[DFT (r2SCAN)] SnInMg4 in P4/mmm: volume = 25.9 Å³/atom